ωB97X-D3(BJ) predicts that gaseous GeHBr2 (name: dibromogermyl radical) has a Hirshfeld charge on Ge of 0.28 e, a Hirshfeld charge on H of -0.03 e, a Hirshfeld charge on each Br atom of -0.12 e, a Hirshfeld spin population on the Ge atom of 0.64, a Hirshfeld spin population on the H atom of 0.10 and an integrated spin density on each Br atom (Hirshfeld partitioning) of 0.13.
ωB97X-D3(BJ) gives gaseous GeEtCl2⁺ (singlet, cation of: dichloro(ethyl)germanium) a Hirshfeld charge on Ge of 0.68 e, a Hirshfeld charge of the ethyl ligand of 0.22 e and a Hirshfeld charge on each Cl atom of 0.05 e.
ωB97X-D3(BJ) gives gaseous Ge(SH)4 (name: tetrakis(sulfanyl)germane) a Hirshfeld charge on Ge of 0.29 e and a Hirshfeld fragment charge per hydrosulfido ligand of -0.07 e.
ωB97X-D3(BJ) predicts that gaseous GeH2FCl (name: chlorofluorogermane) has a Hirshfeld charge on Ge of 0.46 e, a Hirshfeld charge on each H atom of -0.03 e, a Hirshfeld charge on F of -0.24 e and a Hirshfeld charge on Cl of -0.15 e.